Simulation summary

Formula	System	Theory	Remark	Result
hydroxylated α-cristobalite SiO₂(101) (single silanols, 4.9 OH/nm²)	band of the Si-O stretch of OH bonded to Si (mixed with the motion of the slab's own bonds; bend of OH bonded to Si; the higher in wavenumber of 2 such; one mode per cell) at the reacting site after the step O-H* + HfCl4 → O-HfCl3* + HCl, in-plane cell area of 1.6 nm²	DFT-PBEsol	the product may have lower forms	mean length of the stretching bonds 1.628 Å
Cl/Si(110)	band of the symmetric Si-Cl stretch of Cl bonded to Si (one mode per cell) at the reacting site after the step SiCl2(g) + Cl* → SiCl3* (at a surface Si atom), in-plane cell area of 1.3 nm²	r2SCAN+rVV10	the product may have lower forms	mean length of the stretching bonds 2.036 Å; Cartesian force constant between the bond's two atoms (along the bond) 15.1 eV/Å²; share of the named motion in the band 74 %